Simulation summary

Formula, Space group, Functional, Result
NaBaMgGaSe4, I-4, DFT (r2SCAN), piezoelectric d coefficient for hydrostatic loading 0.0 pC/N; maximum shear piezoelectric coefficient 60.6 pC/N; k²_max (thickness-shear mode) 12.0 %
Rb2NaSbSeS3, Cm, r²SCAN+rVV10, piezoelectric d coefficient for hydrostatic loading 8.2 pC/N; maximum shear piezoelectric coefficient 70.7 pC/N; k²_max (thickness-shear mode) 29.5 %
NaCuSiS3, Cc, DFT (r2SCAN), piezoelectric d coefficient for hydrostatic loading 2.4 pC/N; maximum shear piezoelectric coefficient 12.4 pC/N; k²_max (thickness-shear mode) 2.9 %; thin-film sensor figure of merit (FOM) under substrate clamping 4.7 GV/m
Tl5TiF9, Pmc21, DFT (r2SCAN), piezoelectric d coefficient for hydrostatic loading 2.4 pC/N; algebraically smallest principal piezoelectric strain constant under a polar-axis field -11.8 pC/N; maximum shear piezoelectric coefficient 24.2 pC/N; k²_max (thickness-shear mode) 0.8 %
BiTiF7, P21, DFT (r2SCAN), piezoelectric d coefficient for hydrostatic loading 10.3 pC/N; algebraically smallest principal piezoelectric strain constant under a polar-axis field -2.5 pC/N; maximum shear piezoelectric coefficient 15.8 pC/N; k²_max (thickness-shear mode) 6.4 %
SiO2, Fdd2, DFT (r2SCAN), piezoelectric d coefficient for hydrostatic loading 0.8 pC/N; algebraically smallest principal piezoelectric strain constant under a polar-axis field -0.5 pC/N; maximum shear piezoelectric coefficient 3.9 pC/N; k²_max (thickness-shear mode) 1.5 %
LiZnAlS3, Cc, DFT (r2SCAN), piezoelectric d coefficient for hydrostatic loading 0.5 pC/N; maximum shear piezoelectric coefficient 6.0 pC/N; k²_max (thickness-shear mode) 1.6 %; thin-film sensor figure of merit (FOM) under substrate clamping 4.0 GV/m
NaLiZnTe2, P3m1, DFT (r2SCAN), piezoelectric d coefficient for hydrostatic loading 4.3 pC/N; algebraically smallest principal piezoelectric strain constant under a polar-axis field -1.4 pC/N; maximum shear piezoelectric coefficient 24.0 pC/N; k²_max (thickness-shear mode) 5.7 %
27R-SiC, R3m, DFT (r2SCAN), piezoelectric d coefficient for hydrostatic loading 0.1 pC/N; algebraically smallest principal piezoelectric strain constant under a polar-axis field -0.1 pC/N; maximum shear piezoelectric coefficient 0.2 pC/N; k²_max (thickness-shear mode) 0.0 %